First-principles data

spin-polarized r²SCAN+rVV10 on geometries relaxed without spin gives a short-circuited thin-film capacitor of (001)-oriented P4mm PbTiO₃ contacted by the SrO planes of two SrRuO₃(001) electrodes (21 cation planes thick, ending in TiO2, cubic perovskite SrRuO3 strained to fit the film, abrupt single-domain model) (remark: the same calculation in r2SCAN+rVV10 missed its lab check; sensitive to spin; carriers spilled into the film in r2SCAN+rVV10, so barriers and fields reflect a pinned band edge, not the interface; includes any change in the interface's bonding) an n-type SBH difference between polarization states (away from minus toward the electrode) of 1.55 eV.
r²SCAN predicts that face-centred cubic iridium (111) surface beneath a thin melt-quenched ruthenium layer (layer of 31 atoms per nm², mean of 2 samples, 102 Å² surface cell) (remark: a learned potential made the layer) has a d_Ir-Ru (mean, added atom–substrate bonds) of 2.68 Å.
ωB97X-D3(BJ) predicts that gaseous SiCl3(OPh)⁺ (doublet, cation of: trichloro(phenoxy)silane) has a shortest center-to-ligand Si-Cl distance of 1.984 Å, a longest Si–Cl distance from the central atom to a ligand of 2.000 Å, a Si-O internuclear distance of 1.708 Å, a minimum bond angle θ(Cl–Si–Cl) of 112 degrees, a largest Cl–Si–Cl bond angle of 113 degrees and a smallest angle between Si–Cl and Si–O bonds at the same Si atom of 104 degrees.
r²SCAN+rVV10 gives the reaction O-Zr(NMe2)3* + H2O → O-Zr(NMe2)2(OH)* + HNMe2 (co-reactant's ligand exchange; following O-H* + Zr(NMe2)4 → O-Zr(NMe2)3* + HNMe2; the grafted Zr is bonded to one O and one OH of the surface) on amorphous InGaZnO₄ surface bearing 6.9 OH groups per nm² (1.16 nm² cell) (remark: one patch of a glass that a learned potential made) a Bader charge of reacting Zr (TS) of 2.54 e, a Bader charge of reacting N (TS) of -1.26 e, a Bader charge of reacting O (TS) of -1.24 e and a Bader charge of reacting H (TS) of 0.56 e.
RPBE//r²SCAN+rVV10 gives the reaction Y* + F* + SiH4(g) → YH* + SiH3F(g) at a top Y atom (originally bonded to 8 F) on YF₃(010) surface (1.66 nm² cell) (remark: not checked against measurements) a ΔE of ligand uptake of 1.21 eV.
r²SCAN with HSE06 band edges gives interstitial Pt in α-Si3N4 (P31c) (remark: a lower state may be missing; a further charge may be stable) a most positive stable charge state of 2 e.
r²SCAN on r²SCAN+rVV10 geometries predicts that intact adsorbed iPrOH on O(2×1)/Mo(110) with threefold-hollow adsorption at θ_O = 0.5 (coverage 0.89 per nm²) has a work function Φ of the adsorbate/substrate system of 4.04 eV.
ωB97M-V//r²SCAN+rVV10 gives the reaction [C6H6N]* + HfCp2Cl2 → Cl* + [C6H6N]Hf(C5H5)2Cl (HfCp2Cl2 = dichlorobis(cyclopentadienyl)hafnium) at a full inhibitor layer of aniline (bound by aniline + OH* → C6H6N* + H2O; 4.2 per nm²), less one molecule per cell, on a-HfO₂ with an OH site density of 6.7 sites/nm² (1.19 nm² cell) (remark: not checked against measurements; one patch of a glass that a learned potential made) a reaction energy from the separated reactants to the adsorbed products of -1.01 eV and a reaction energy from the separated reactants to the separated products of 0.40 eV.
PBEsol on r²SCAN geometries gives the model's only Mo atom bonded to ten Mo and three Al in the electrode in a stack of amorphous Al₂O₃ MIM capacitor with Mo(110) electrodes (remark: atoms' shifts narrowly missed their lab check; one small model of the interface; the stack has a lower, rebuilt form) an initial-state core-level binding-energy shift (CLS) of Mo 3d relative to the mean for the electrode's interior sites of -0.16 eV.
PBE0-D3(BJ) predicts that the gas-phase reaction SiHCl3 + H2O → SiHCl2(OH) + HCl has a magnitude of the imaginary frequency at the transition state of 304 cm⁻¹, a breaking O-H bond length in the transition state of 1.077 Å, a breaking Si-Cl bond length in the transition state of 2.552 Å, a Cl-H distance of the forming bond at the TS of 1.714 Å and a Si-O distance of the forming bond at the TS of 1.770 Å.
r²SCAN+rVV10 with PBEsol's Born charges and ε∞ predicts that SrHfO₃ (perovskite, 8 f.u.) with 1 Sc-for-Hf and 1 Ta-for-Hf substitutions (lowest arrangement found, stress-free, space group P-1, pseudocubic axes a ≤ b ≤ c, single domain at 0 K and fixed strain) (remark: not checked against measurements) has a secant permittivity along b between ±1 MV/cm of 30.8, an induced dipole moment per unit volume along b in a 1 MV/cm field of 2.64 μC/cm2 and an energy-storage density W at E = 1 MV/cm (E ∥ b) of 1.32 J/cm³.
ωB97X-D3(BJ) gives gaseous MoCpCl⁻ (doublet, anion of: chloro(cyclopentadienyl)molybdenum) a vibrational zero-point energy of 2.269 eV.
PBE0-D3(BJ)/SMD//B3LYP-D4 predicts that the wet-chemical oxidation by aqueous H₂O₂ of the Si-Si bond of SiF₂-Si on a Si(100)-like edge of a 10-atom Si cage cluster passivated with H (3 further explicit waters, etchant at 1 mol/L, multistep oxidation) (remark: this method missed its lab check) has a free energy of activation ΔG_act (25 °C, max. rise from reactants or any prior minimum) of 48.3 kJ mol⁻¹ and a log10 of the Eyring rate constant per bond (s⁻¹) at 25 °C and 1 M etchant of 4.3.
ωB97M-V//ωB97X-D3(BJ) predicts that gaseous IrO(OH)⁺ (cation of: hydroxooxoiridium) has a ground state multiplicity M of 2.
r²SCAN+rVV10 gives wurtzite AlN co-doped with Ca (8.33% of cation sites) and Zr (8.33% of cation sites) ((0001) film at -2% biaxial strain, one quasi-random Al40Ca4Zr4N48 cell) (remark: not checked against measurements) a low-frequency dielectric constant for E ⊥ c, clamped cell of 8.81 and an εzz (static, z ∥ c) at constant strain of 10.77.
ωB97M-V//PBE0-D3(BJ) predicts that gaseous MoI3 has an electronic ground-state spin multiplicity of 4.
LAK on r²SCAN geometries gives an H atom (neighbours Zn at 1.80 Å (which has 3 O), Zn at 1.81 Å (4 O); nearest O at 2.33 and 2.49 Å) at an O vacancy holding two H (charge +1; as two H on metals; the missing O was bonded to 1 In and 3 Zn; nearest metals In at 1.9 Å, Zn at 2.1 Å, Zn at 2.2 Å, Zn at 2.4 Å and In at 3.3 Å) in amorphous In-Zn-O with In:Zn = 1:3 (remark: a learned potential made the glass; the structure isn't a minimum in HSE06; this form is never the stable one in HSE06) an integrated s spin density within the atom's PAW sphere of 0.169 electrons.
optB88-vdW//rev-vdW-DF2 predicts that the elementary step SiOH* + * → OH* + Si* on Ru(0001) (remark: the same calculation in rev-vdW-DF2 missed its lab check) has an activation energy from the adsorbed reactant of 1.35 eV.
transition-state theory on r²SCAN+rVV10 gives the reaction [C5H4N]* + Hf(NMe2)4 → NMe2* + [C5H4N]Hf(NMe2)3* (Hf(NMe2)4 = tetrakis(dimethylamido)hafnium) at a full inhibitor layer of pyridine (bound by pyridine → C5H4N* + ½ H2; 4.5 per nm²) on bare TiN(100) surface (1.78 nm² cell, gas at 10 Pa) (remark: not checked against measurements; from a constrained structure, not a true saddle; the final products' energy is unknown; with estimated vibrations) a log10 of the site-normalised net rate (s⁻¹) at 150 °C, parallel reactions not considered of -66.7, a log10 of the site-normalised net rate (s⁻¹) at 250 °C, parallel reactions not considered of -55.4 and a log10 of the site-normalised net rate (s⁻¹) at 350 °C, parallel reactions not considered of -47.7.
RPBE//r²SCAN+rVV10 gives the reaction O(g) → O(surface) on initially bare diamond(100), with symmetric dimers (2×1), after adsorbing 7.9 O per nm² (1.01 nm² cell) (remark: r2SCAN+rVV10 missed its lab check on metals; a rebuilt layer, which a real surface needn't reach; r2SCAN+rVV10's magnetism here may be an artefact) a cumulative average reaction energy up to this coverage, starting from zero of -5.27 eV.
rev-vdW-DF2 gives W(CH₃)₆(ads) → W(CH₃)₅(ads) + CH₃(ads) on W(110) (remark: this method missed its lab check) an activation energy from the adsorbed reactant of 0.04 eV and an Ea,app (from the gas-phase reactant) of -0.80 eV.
PBEsol ΔSCF on r²SCAN+rVV10 geometries gives a C atom (in C5H10O2; bonded to 4 C) of reacted tBuCOOH (turned into C6H13O2 (with CH3 from the slab, on Si)) on amorphous SiO₂ bearing 4.1 silicon-bound CH₃ groups per square nanometer (coverage 0.69 per nm²) (remark: not checked against measurements; one small patch, and a learned potential made the glass; other products may be lower) a core-level C 1s binding-energy shift (relative to C bonded to 4 C in gaseous tBuCOOH) of -1.36 eV.
RPBE//rev-vdW-DF2 gives SiH₃SiH₂* → SiH₃* + SiH₂* on Si-terminated IrSi(011) (b < a < c) (remark: an adsorbate has partly split; further bonds break past the saddle) an activation energy from the adsorbed reactant of 0.64 eV.
r²SCAN-D4/SMD//B3LYP-D4 gives the aqueous cleavage of the Si-N bond of Si(NH2)2F-NHSiH3 (a cluster model of silicon nitride) by NH3 (3 further explicit waters, etchant at 1 mol/L, associative path) (remark: this method missed its lab check; the vibrations don't confirm a saddle) a ΔG at 25 °C from the separated reactants to the first transition state (Si–O bond formation with hydrogen transfer) of 44.9 kJ mol⁻¹.